{"compound": "Bi2Sb2SeTe5", "system": "two-dimensional (2D) nanosheet", "method": "DFT (PBEsol)", "remark": "doubtful", "EA [eV]": 4.5}
{"compound": "rock-salt rubidium hydride (110) surface", "system": "t_film = 6.3 Å", "method": "r²SCAN+rVV10", "EA [eV]": 0.7}
{"compound": "ordered Ga0.4Al0.6As (100) surface", "space_group": "#44", "system": "t_film = 6.1 Å", "method": "DFT (PBE)", "EA [eV]": 4.9}
{"compound": "Pb3SSeTe (110) surface", "space_group": "#107", "system": "t_film = 9.3 Å", "method": "HSE06@PBE", "EA [eV]": 3.5}